DFT results

Y3AlC3 (Pmma), Ga substituting for Al, 1 in 4 / DFT-HSE06 / ΔE_sub: -0.09 eV
wolframite-type MgMoO4, silver incorporated on the molybdenum sublattice (Ag_Mo), 25% Ag / DFT (LDA) / total spin moment ms of the cell: 0.997 μ_B / largest local spin magnetic moment μ_spin: 0.302 μ_B